Simulation summary

When aqueous-phase [Pd(NH3)2(OH)(H2O)]+ (sq. planar, 2S + 1 = 1) is calculated with B3LYP-D4/C-PCM with 12 explicit outer waters, the mean Pd–N(ammine) distance is 2.042 angstrom, the mean bond length ⟨Pd–OH⟩ is 2.024 angstrom, the mean Pd–O(aqua) distance is 2.090 angstrom, the number of H-bonds donated by the solute to the outer waters is 8 and the number of hydrogen bonds accepted from outer-sphere water molecules is 3.